DFT results

## zirconium rhodium arsenide ZrRhAs (space group P-62m), (10-10) surface plane, 11.5 Å film
HSEsol results
remark: doubtful: it includes the strain energy of another functional's geometry
γ_surf: 2.3 J/m^2

## corundum-type Ga2O3, (0001) surface plane, 4.5 Å film
PBEsol results
γ_surf: 1.2 J/m^2

## ZrTiAs2 (space group P-3m1), (11-20) surface, 7.4 Å film
PBEsol results
γ_surf: 1.6 J/m^2

## Mg-Ta-Pt compound MgTaPt2 (space group P4/mmm), (110) surface plane, 10.1 Å film
PBEsol results
γ_surf: 2.2 J/m^2

## SrPdTe (space group P-6m2), (11-20) surface, 4.6 Å film
PBEsol results
γ_surf: 0.7 J/m^2

## Heusler MnRh2Al, (110) surface plane, 4.2 Å film
PBEsol results
γ_surf: 2.3 J/m^2

## NaBH4 (space group P42/nmc), (110) surface, 9.0 Å film
r2SCAN results
γ_surf: 0.1 J/m^2

## yttrium palladium sulfide Y7Pd2S2 (space group Imm2), (010) surface plane, 7.4 Å film
PET-OMat-S (machine-learned potential) results
γ_surf: 1.2 J/m^2

## Fe-Ni compound Fe5Ni7 (space group C2/m), (100) surface plane, 10.5 Å film
WC results
remark: doubtful: it includes the strain energy of another functional's geometry
γ_surf: 2.9 J/m^2

## nickel aluminum phosphide Ni2AlP (space group P21/c), (010) surface plane, 10.9 Å film
r²SCAN+rVV10 results
remark: doubtful: it includes the strain energy of another functional's geometry
γ_surf: 1.8 J/m^2

## zirconium titanium nitride ZrTiN (space group C2/m), (010) surface plane, 7.9 Å film
HSE06 results
remark: doubtful: it includes the strain energy of another functional's geometry
γ_surf: 2.3 J/m^2

## hafnium molybdenum germanide HfMoGe (space group Pnma), (100) surface plane, 7.0 Å film
HSE06 results
remark: doubtful: it includes the strain energy of another functional's geometry
γ_surf: 3.0 J/m^2

## La-Ir-Pd-Ga compound LaIrPdGa2 (space group P4/nmm), (100) surface plane, 4.3 Å film
PET-OMAD-S (machine-learned potential) results
γ_surf: 1.0 J/m^2

## BaHOBr (space group Pnma), (010) surface plane, 10.8 Å film
r2SCAN results
γ_surf: 0.4 J/m^2

## Ni-Cu compound NiCu5 (space group Amm2), (010) surface plane, 3.8 Å film
PBEsol results
γ_surf: 2.1 J/m^2

## CaYSeS (space group R3m), (11-20) surface plane, 9.9 Å film
r2SCAN results
γ_surf: 1.0 J/m^2